Simulation summary

| Formula | Space group | Case | Theory | Remark | Result |
|---|---|---|---|---|---|
| clean ruthenium (0001) surface | - | inhibitor layer of 2,2,6,6-tetramethyl-3,5-heptanedione (enol) (bound by Hthd → C11H19O2* + ½ H2), supercell area of 1.57 nm² | rev-vdW-DF2//r2SCAN+rVV10 | r2SCAN+rVV10 missed its lab check on layers' densities and losses | areal density at saturation (limit: no sites left, or further molecules bound more than 2.0 eV less strongly than the first) 1.9 molecules per nm² |
| Ca-V co-doped wurtzite AlN with 33.3% Ca and 16.7% V on the cation sites | - | zero stress, one Al24Ca16V8N48 special quasirandom structure (SQS) | DFT (PBEsol) | not checked against measurements | a-axis lattice parameter 3.325 angstrom; c-axis lattice constant 5.318 angstrom |
| gas-phase dissociation tBuF → CH3CF(CH2)CH3 + H | - | parent molecule: tert-butyl fluoride | B2GP-PLYP-D3(BJ)//ωB97X-D3(BJ) | not checked against measurements | bond dissociation energy at 0 K 4.30 eV |
| tetragonal tantalum arsenide | #109 | free-standing (112) slab, 1.8 nm thick,, 16 atomic planes, top and bottom surfaces differ, upper one terminated by Ta | RPBE on rescaled r2SCAN geometries | this method missed its lab check on elements' work functions | mean work function φ (upper and lower surfaces) 4.03 eV |
| hexagonal titanium | #194 | vacancy-mediated migration of Al, replacing titanium, with a titanium-site vacancy as its partner | RPBE on r2SCAN geometries | not checked against measurements | migration barrier within the (001) plane 0.87 eV; upper bound on the barrier to 3D long-range migration, E_m 1.03 eV; highest saddle-point energy for solute jumps, relative to the most stable solute–vacancy pair 0.87 eV; impurity–vacancy binding energy (positive if attractive) 0.03 eV |
| gas-phase dissociative electron attachment e⁻ + SnH3(SiMe3) → SnH2(SiMe3) + H⁻ | - | - | ωB97M-V//ωB97X-D3(BJ) | not checked against measurements | reaction threshold energy from thermochemistry at 0 K 2.36 eV |
| AlN (0001) face bearing NH3 on one in four first-layer Al atoms and NH2 on all the others, once Cl has displaced 3.0 NH2/nm² | - | cell area 1.00 nm² | r2SCAN+rVV10 | the polar slab has an unscreened field | valence band maximum of the slab's upper half relative to vacuum -5.66 eV |
| Ta(NMe2)5 adsorbed on Mo(110), with half a layer of O in threefold hollows (2×1) | - | coverage 0.89 per nm², reacted: split into TaC8H24N4 (on Mo and O) and C2H6N (on Mo), 1 Ta-N bond opened | r2SCAN+rVV10 | not checked against measurements; other products may be lower | reactive chemisorption energy, gas-phase reference (negative = exothermic) -2.40 eV |
| β-ZrF4(-111) surface | - | ligand transfer F* + Hacac → acac* + HF, which hands acac to a top Zr atom (originally bonded to 6 F), cell area 1.80 nm² | ωB97M-V//r2SCAN+rVV10 | not checked against measurements | binding energy of the reactant on the surface before reaction (negative if bound) -1.61 eV; energy of reaction between the separated reactants and the separated products -0.48 eV; energy of the adsorbed products relative to the separated reactants, before desorption -0.66 eV; energy of the desorbed gaseous product relative to its adsorbed state 0.18 eV |
| SnF4(001) | - | reaction Sn* + 4 F* + H(Me2amd)(g) → Sn vacancy + SnF3(Me2amd)(g) + HF(g) (Me2amd = N,N'-dimethylacetamidinate) at a top Sn atom (originally bonded to 6 F), 1.65 nm² cell | rev-vdW-DF2//r2SCAN+rVV10 | r2SCAN+rVV10 missed its lab check on which materials etch | overall reaction energy per removed atom 2.64 eV |
| gas-phase reaction CH2F2 → CHF + HF | - | - | CCSD(T)//PBE0-D3(BJ) | the same calculation in ωB97M-V missed its lab check on main-group barriers | ΔH‡_298 (single step) 328.6 kJ/mol |
| dissociation of adsorbed CH2NH into adsorbed CHNH and H on the N/Ti-terminated TiN(100) surface | - | - | RPBE//rev-vdW-DF2 | not checked against measurements | Δ_rE for separately adsorbed species 0.79 eV |
| SiF3CH3 adsorbate on NbSi2(10-12), Si-terminated | - | - | detailed balance with unit sticking on optB88-vdW//rev-vdW-DF2 | the same calculation in rev-vdW-DF2 missed its lab check on binding energies | log₁₀ of the desorption rate coefficient in s⁻¹ at 200 °C 11.7; log₁₀ of the desorption rate coefficient in s⁻¹ at 300 °C 12.2; log₁₀ of the desorption rate coefficient in s⁻¹ at 400 °C 12.6 |
| solid ZnCl2 | Pna21 | etch reaction ZnCl2(s) + 2 NMe3(g) → ZnCl2(NMe3)2(g) | ωB97M-V//r2SCAN+rVV10 | only r2SCAN+rVV10 has a lab check's verdict | overall reaction energy per removed atom -0.62 eV |
| gas-phase dissociative electron attachment e⁻ + EtPO3H2 → CH3CH2PO2OH + H⁻ | - | parent molecule: ethylphosphonic acid | B2GP-PLYP-D3(BJ)//ωB97X-D3(BJ) | not checked against measurements | reaction threshold energy from thermochemistry at 0 K 4.27 eV |
| ferroelectric lithium tantalate | - | P at an interstitial site, dopant-favourable growth limit, μ_P − μ_P(elemental) = -0.16 eV | r2SCAN with HSE06 band edges | a lower state may be missing; an unsure finite-size correction; not checked against measurements | defect formation energy of the +5 charge state for E_F at the valence band edge -14.43 eV; defect formation energy at mid-gap -0.84 eV |
| dehydrated a-SiO2 (strained, exposed Si sites, 1.4 free OH nm⁻²) | - | surface O atom (bonded to H and Si, and to Hf of the adsorbate; 0.3 Å below the adsorbate-free surface's top heavy atom) beside intact adsorbed HfBr4, surface coverage 0.69 nm⁻² | r2SCAN+rVV10 | one small patch, and a learned potential made the glass; the surface is metastable, as it has a lower form; at best metastable, as a reacted form is lower | O-H bond distance 0.97 angstrom; O-Si bond distance 1.68 angstrom; O–Hf bond length to the adsorbate 2.29 angstrom |
| the gas-phase dissociation i-C3F7OCH3 → CH3OC(CF3)2 + F | - | parent molecule: heptafluoroisopropyl methyl ether | r2SCAN-D4//ωB97X-D3(BJ) | not checked against measurements | bond dissociation energy at 0 K 4.58 eV |
| short-circuited Rh(001)/BaTiO3(001)/Rh(001) capacitor with a tetragonal P4mm film | - | 17 cation planes thick, ending in TiO2, fcc Rh strained to fit the film, abrupt single-domain model | PBEsol on r2SCAN+rVV10 geometries | the same calculation in r2SCAN+rVV10 missed its lab check; carriers spilled into the film in r2SCAN+rVV10, so barriers and fields reflect a pinned band edge, not the interface; includes any change in the interface's bonding | change in the interfacial barrier E_C − E_F on ferroelectric switching (P away from minus toward the electrode) 0.54 eV |
| dual cation-doped m-ZrO2 (P21/c) with Ga on 3.12% and Sc on 3.12% of cation sites and charge-compensating vacancies on 1.56% of O sites | - | zero stress, one Zr30GaScO63 special quasirandom structure (SQS) | HSE06 on r2SCAN+rVV10 geometries | not checked against measurements | relative energy with respect to the ferroelectric Pca2_1 phase -58.5 meV per formula unit |
| one H substituting for O in amorphous In2O3 | - | defect charge +1, three In–H bonds of 1.83, 2.13 and 2.39 Å, nearest O at 2.76 Å from H | r2SCAN meta-GGA | a learned potential made the glass; this method's wavenumbers just missed their lab check | highest harmonic wavenumber of H 1372 cm⁻¹; Bader charge on H -0.45 e |
| gas-phase dissociation MeCpH → C6H7 (SMILES [CH2]C1=CC=CC1) + H | - | parent molecule: 1-methylcyclopentadiene | ωB97M-V//ωB97X-D3(BJ) | not checked against measurements | bond dissociation energy at 0 K 3.47 eV |
| monoclinic Al7BN8 | #8 | Sb replacing Al, ordered-alloy cell, site 4b, N coordination number 4, mean interatomic distance to these N atoms 1.90 Å | DD-RSH-CAM | the carriers may be the host's own; a charge may not be stable | E(-2/-3) - E_VBM 5.46 eV; E_CBM - E(-2/-3) 0.46 eV |
| formation of MoH(O)(SiH3O)I2 from MoO2I2 and SiH4 via gas-phase addition | - | - | ωB97M-V//ωB97X-D3(BJ) | not checked against measurements | H(TS) − H(separated reactants) at 298 K on the singlet (S = 0) surface 83.4 kJ/mol |